CaLa4Cu6S10 in P-1 was studied in r2SCAN, where its nearest neighbours (Cu–S) equals 2.27 Å, its nearest neighbours (Ca–S) equals 2.73 Å and its nearest neighbours (La–S) equals 2.89 Å.
Within r2SCAN, Y6CSe2S3 in C2/m is found to have a nearest neighbours (Y–C) of 2.46 Å, a nearest neighbours (Y–S) of 2.66 Å and a nearest neighbours (Y–Se) of 2.86 Å.
Ra2LuIrO6 in Fm-3m was studied in r2SCAN, where its nearest neighbours (Ir–O) equals 1.99 Å, its nearest neighbours (Lu–O) equals 2.20 Å and its nearest neighbours (Ra–O) equals 2.96 Å.
Within r2SCAN+rVV10, SbOSe in C2 is found to have a nearest neighbours (Sb–O) of 2.00 Å and a nearest neighbours (Se–Se) of 2.35 Å.
Within r2SCAN, HfCoAl4 in Pmma is found to have a nearest neighbours (Co–Al) of 2.28 Å and a nearest neighbours (Hf–Co) of 2.67 Å.
Cu3Au4Al2 in C2/m was studied in r2SCAN, where its nearest neighbours (Cu–Al) equals 2.61 Å, its nearest neighbours (Au–Al) equals 2.64 Å and its nearest neighbours (Cu–Au) equals 2.64 Å.
Within r2SCAN+rVV10, NaHgAlCl4 in P2_1/m is found to have a nearest neighbours (Al–Cl) of 2.12 Å, a nearest neighbours (Na–Cl) of 2.80 Å and a nearest neighbours (Hg–Cl) of 3.62 Å.
LaAu3Ga3 in Pmmn was studied in r2SCAN, where its nearest neighbours (Au–Ga) equals 2.55 Å and its nearest neighbours (La–Au) equals 3.23 Å.